Q: What does PBEsol on HSE06 geometries give for the hafnium-vacancy pair (Hf_Al–v_O) in alpha-aluminium oxide (charge 0, spin 1/2, about C1 symmetry, nucleus: O with 4 Al at 1.86 to 2.02 Å, 3.01 Å from the atom with the most spin)?
A: The ¹⁷O A_iso is -31.7 MHz, the ¹⁷O dipolar hyperfine coupling T (A∥ = a_iso + 2T) is -3.69 MHz, the ¹⁷O quadrupole coupling constant is 2.42 MHz and the net unpaired spin inside the atomic Voronoi polyhedron is 0.030 electrons.

Q: What does r2SCAN on HSE06 geometries give for the scandium-tantalum pair (Sc_Hf–Ta_Hf) in monoclinic hafnium dioxide (space group P2₁/c) (charge +1, spin 1/2, about C1 symmetry, nucleus: O with 3 Hf at 2.04 to 2.15 Å, 2.76 Å from the atom with the most spin) (remark: in a test radical the isotropic part was over 25% off the all-electron value)?
A: The ¹⁷O A_iso is -11.8 MHz and the ¹⁷O dipolar hyperfine coupling T (A∥ = a_iso + 2T) is -11.9 MHz.

Q: What does HSE06 give for Al on Zr's site next to Ta on Zr's site in monoclinic ZrO2 (space group P21/c) (charge -1, spin 1/2, about C1 symmetry, nucleus: O with 1 Ta at 2.02 Å and 2 Zr at 2.08 to 2.11 Å, 2.02 Å from the atom with the most spin)?
A: The ¹⁷O A_iso is 4.01 MHz, the ¹⁷O dipolar hyperfine coupling T (A∥ = a_iso + 2T) is -4.07 MHz, the ¹⁷O quadrupole coupling constant is 2.52 MHz, the ηQ is 0.80, the net unpaired spin inside the atomic Voronoi polyhedron is 0.045 electrons and the integrated s spin density inside the atomic PAW sphere is -0.001 electrons.